the titanium molybdenum carbide Ti₂Mo₂C₃ in No. 12 (on the lattice of Ti2Cr2C3) was studied in r2SCAN meta-GGA (remark: without LO-TO splitting), where its top zone-centre optical mode equals 1016 cm^-1. GeSi₂ in No. 141 was studied in r2SCAN meta-GGA (remark: doubtful: two programs disagree under PBEsol), where its c-axis κ_lat at 300 K equals 50.21 W m-1 K-1 and its directionally averaged lattice thermal conductivity at 300 K without isotope scattering equals 83.72 W m-1 K-1.